Calculated properties

Ag2CdSnS2Se2 (space group Aem2) | r2SCAN meta-GGA | calculated density 5.232 g cm⁻³ | mean nearest-neighbour distance 2.496 angstrom | lattice parameter a 8.441 angstrom | cell parameter along the b axis 8.462 angstrom | unit-cell edge length c 11.89 angstrom
KP3O8 (space group C2/m) | r2SCAN meta-GGA | calculated density 2.952 g cm⁻³ | mean nearest-neighbour distance 1.636 angstrom | lattice parameter a 7.619 angstrom | cell parameter along the b axis 4.843 angstrom | unit-cell edge length c 7.957 angstrom | lattice angle β of the conventional cell 94.83 deg
CuTiF6 (space group I4/m) | DFT (PBEsol) | calculated density 3.356 g cm⁻³ | mean nearest-neighbour distance 1.876 angstrom | lattice parameter a 5.305 angstrom | unit-cell edge length c 7.925 angstrom | ⟨dNN⟩ (Ti site, 6-fold coordination) 1.870 angstrom
C2Br3N (space group P21/c), at 1.5 GPa | r²SCAN+D3(BJ) | calculated density 3.352 g cm⁻³ | mean nearest-neighbour distance 1.596 angstrom | average Br-site bond length (first coordination sphere) 1.943 angstrom
ordered PbZnS0.5Se1.5 (space group P3m1) | HSE06 hybrid DFT | calculated density 5.771 g cm⁻³ | mean nearest-neighbour distance 2.568 angstrom | lattice parameter a 4.022 angstrom | unit-cell edge length c 16.72 angstrom | ⟨dNN⟩ (Zn site, 4-fold coordination) 2.466 angstrom
Pt6In2SnSb (space group P-6m2) | r2SCAN meta-GGA | calculated density 14.25 g cm⁻³ | mean nearest-neighbour distance 2.664 angstrom | lattice parameter a 4.452 angstrom | unit-cell edge length c 11.14 angstrom | ⟨dNN⟩ (Pt site, 11-fold coordination) 2.873 angstrom
Sr2La2CuW2O12 (space group R-3m) | r2SCAN meta-GGA | calculated density 7.417 g cm⁻³ | mean nearest-neighbour distance 2.067 angstrom | lattice parameter a 5.584 angstrom | unit-cell edge length c 26.77 angstrom | ⟨dNN⟩ (Cu site, 6-fold coordination) 2.024 angstrom
Rb4BeAsP (space group Cm) | HSE06 hybrid DFT | calculated density 2.880 g cm⁻³ | mean nearest-neighbour distance 2.850 angstrom | lattice parameter a 10.21 angstrom | cell parameter along the b axis 17.68 angstrom | unit-cell edge length c 9.397 angstrom | lattice angle β of the conventional cell 111.2 deg
Mo3Rh (space group Pm-3n), +0.75% biaxial strain in the (110) plane | r2SCAN meta-GGA | calculated density 10.55 g cm⁻³ | mean nearest-neighbour distance 2.554 angstrom | d_min(Rh–first shell) 2.762 angstrom | longest Rh bond length in the first coordination shell 2.789 angstrom | out-of-plane strain ε⊥ for the (110) orientation -0.741 %
Ca2AgBiS4 (space group P2/m) | r2SCAN meta-GGA | calculated density 4.750 g cm⁻³ | mean nearest-neighbour distance 2.823 angstrom | lattice parameter a 6.907 angstrom | cell parameter along the b axis 4.043 angstrom | unit-cell edge length c 6.975 angstrom | lattice angle β of the conventional cell 109.5 deg
Y2MnCuSi4 (space group Amm2) | DFT (PBEsol) | calculated density 5.134 g cm⁻³ | mean nearest-neighbour distance 2.457 angstrom | lattice parameter a 3.882 angstrom | cell parameter along the b axis 4.018 angstrom | unit-cell edge length c 16.95 angstrom | average Y-site bond length (first coordination sphere) 3.097 angstrom
LuScTl2Se4 (space group P2/m) | r2SCAN meta-GGA | calculated density 7.221 g cm⁻³ | mean nearest-neighbour distance 2.896 angstrom | lattice parameter a 6.973 angstrom | cell parameter along the b axis 4.026 angstrom | unit-cell edge length c 8.078 angstrom | lattice angle β of the conventional cell 106.7 deg
SnGe2 (space group C2221) | r2SCAN meta-GGA | calculated density 6.038 g cm⁻³ | mean nearest-neighbour distance 2.554 angstrom | lattice parameter a 8.737 angstrom | cell parameter along the b axis 8.877 angstrom | unit-cell edge length c 7.489 angstrom | ⟨dNN⟩ (Sn site, 4-fold coordination) 2.694 angstrom
Ru3Co2Ag5 (space group R-3m) | DFT (PBEsol) | calculated density 10.88 g cm⁻³ | mean nearest-neighbour distance 2.613 angstrom | lattice parameter a 4.344 angstrom | unit-cell edge length c 26.92 angstrom | average Ag-site bond length (first coordination sphere) 2.763 angstrom
pyrochlore La2Sn2O7, +3% uniaxial strain along [110] | HSE06 hybrid DFT | calculated density 6.707 g cm⁻³ | mean nearest-neighbour distance 2.143 angstrom | d_min(Sn–first shell) 2.064 angstrom | longest Sn bond length in the first coordination shell 2.126 angstrom | ⟨ε⊥⟩ -0.828 %
Hf2TiVO8 (space group C2/m) | r2SCAN meta-GGA | calculated density 7.165 g cm⁻³ | mean nearest-neighbour distance 1.965 angstrom | lattice parameter a 9.331 angstrom | cell parameter along the b axis 6.217 angstrom | unit-cell edge length c 4.665 angstrom | lattice angle β of the conventional cell 90.79 deg